Crystal  Symmetry  System  Method  Remark  Result
sapphire (Al2O3)  -  Pd dopant on an Al site, charge state -2, total spin 1/2, approximate point group C1  r2SCAN on HSE06 geometries  -  total aluminum spin population 0.00 electrons; total oxygen spin population 0.23 electrons; total palladium spin population 0.77 electrons
wurtzite AlN  -  Hf dopant on an Al site next to a Mg dopant on an Al site, q = -1, S = 1/2, approximate Cs symmetry  r2SCAN on HSE06 geometries  -  total aluminum spin population 0.36 electrons; total hafnium spin population 0.30 electrons; total magnesium spin population 0.00 electrons; total nitrogen spin population 0.34 electrons
m-ZrO2  -  Al dopant on a Zr site next to a La dopant on a Zr site, charge state -1, total spin 1/2, approximate point group C1  r2SCAN on HSE06 geometries  this charge is never the stable one  total aluminum spin population 0.00 electrons; total lanthanum spin population 0.01 electrons; total oxygen spin population 1.01 electrons; total zirconium spin population -0.03 electrons
zircon (ZrSiO4)  -  Al dopant on a Si site next to a F dopant on an O site, q = -1, S = 1/2, approximate Cs symmetry  hybrid DFT (HSE06)  -  total aluminum spin population 0.00 electrons; total fluorine spin population 0.04 electrons; total oxygen spin population 0.18 electrons; total silicon spin population 0.02 electrons; total zirconium spin population 0.76 electrons
HfO2  Pca2_1  Al dopant on a Hf site next to a Sc dopant on a Hf site, charge state -1, total spin 1/2, approximate point group C1  r2SCAN on HSE06 geometries  this charge is never the stable one; the electron may be partly the host's own  total aluminum spin population -0.01 electrons; total hafnium spin population -0.01 electrons; total oxygen spin population 1.02 electrons; total scandium spin population 0.00 electrons